DFT results

| formula | symmetry | system | functional | remark | result |
|---|---|---|---|---|---|
| B2 IrAl | Pm-3m | (110) surface, 10.6 Å film | GGA-PBE | - | work function 4.94 eV |
| Sr5CdO6 | Pmmm | neutral Li interstitial, 24-atom cell, from the pure elements | GGA-PBE | doubtful: it includes the strain energy of another functional's geometry | formation energy 1.40 eV |
| HfSi2C3 | Cmc21, no. 36 | (110) face, slab thickness = 14.9 Å | HSEsol | - | computed smallest direct gap 1.039 eV |
| rhombohedral BiAlO3 | R3c | (11-20) surface, 5.4 Å film | GGA-PBEsol | - | computed smallest direct gap 2.522 eV |